First-principles data

Crystal, Space group, Theory, Incompressibility [GPa]
GeNb2O6, Cc, DFT (r2SCAN), 111
InO3Pr, "Pnma, #62", DFT (r2SCAN), 162